Computed values

compound, space group, theory, L*, a* coordinate in CIELAB color space, CIELAB b*, C*
Sc4HfCo5, P4/mmm, r2SCAN meta-GGA, 73, -2, -5, 5
strontium palladium germanide SrPdGe, "P21/c, No. 14", r2SCAN meta-GGA, 77, -2, 7, 7
Hf4C3As, "P63/mmc, No. 194", r2SCAN meta-GGA, 69, 2, -1, 2
Ba2LaAu6 intermetallic, "P6/mmm, No. 191", r2SCAN meta-GGA, 72, -3, 12, 12
CaRhPtGa2 intermetallic, "I-4m2, No. 119", r2SCAN meta-GGA, 81, -2, 6, 7
calcium magnesium rhodium silicide Ca2MgRh5Si2, "P4/mbm, No. 127", r2SCAN meta-GGA, 79, -1, 7, 7
Y8CTe3S3, "R-3m, No. 166", r2SCAN+rVV10, 66, 0.00, 10, 10
Ag3AlSn intermetallic, "P21/m, No. 11", r2SCAN meta-GGA, 89, -1, 3, 3
titanium niobium indium carbide TiNb3In2C2, "P3m1, No. 156", r2SCAN meta-GGA, 75, 0.00, -3, 3
Ti2RhIr intermetallic, "Cmcm, No. 63", r2SCAN meta-GGA, 77, 2, -2, 3
Sr2NiO3Cl, P4/nmm, r2SCAN+U, 43, -8, 4, 9
Sr2Pt2In, C2/c, r2SCAN meta-GGA, 78, 0.00, 4, 4
PtIn2Bi2Se2, C2/m, r2SCAN+rVV10, 75, -2, -3, 3
Ca2RhPdZn intermetallic, "Imm2, No. 44", r2SCAN meta-GGA, 75, 2, 3, 3
calcium nickel phosphide Ca2Ni7P4, "Pmn21, No. 31", r2SCAN meta-GGA, 76, 0.00, 11, 11
La2In3Sn3 intermetallic, "Pmmm, No. 47", r2SCAN meta-GGA, 87, 0.00, 5, 5
Ti4VCo5 intermetallic, "P4/mmm, No. 123", r2SCAN meta-GGA, 76, 1, -5, 5
barium ruthenium arsenide BaRu4As12, "Im-3, No. 204", r2SCAN meta-GGA, 74, -3, -3, 4
Ag4In2Ga intermetallic, "P3m1, No. 156", r2SCAN meta-GGA, 90, 2, -1, 2
Sc4SiTe3, I4/mmm, r2SCAN meta-GGA, 66, 1, -1, 2
Ba3Pd7Pt2 intermetallic, "R-3m, No. 166", r2SCAN meta-GGA, 78, -2, 3, 4
Y6Pt5Au intermetallic, "Cmmm, No. 65", r2SCAN meta-GGA, 73, -2, 18, 18
technetium arsenide Tc2As3, "P-1, No. 2", r2SCAN meta-GGA, 73, 1, -1, 1
ZrPt6Zn intermetallic, "P4/mmm, No. 123", r2SCAN meta-GGA, 80, 3, -5, 5
Ca4RhSn8 intermetallic, "Pmm2, No. 25", r2SCAN meta-GGA, 83, 0.00, 9, 9
BaPd2Al3 intermetallic, "Cmcm, No. 63", r2SCAN meta-GGA, 77, 2, 2, 3
Li2Pd3P, R-3m, r2SCAN meta-GGA, 73, -4, 0.00, 4
La2Mg4NiIr, Amm2, r2SCAN meta-GGA, 80, -1, 2, 2
La3SbTe2, "P-3m1, No. 164", r2SCAN+rVV10, 58, 1, -4, 4
Sc4Sb2O, "I4/mmm, No. 139", r2SCAN meta-GGA, 61, 3, -6, 7
Ca3Pd8Cu intermetallic, "R3m, No. 160", r2SCAN meta-GGA, 80, 2, 6, 6
SrCa3Pt8, R3m, r2SCAN meta-GGA, 81, -1, 7, 7